First-principles data

| crystal | space group | case | method | theoretical electronic band gap [eV] |
|---|---|---|---|---|
| Mg2V2O7 (magnesium pyrovanadate) | P-1, no. 2 | -0.8% uniaxial strain along [100] | hybrid DFT (HSE06) | 4.33 |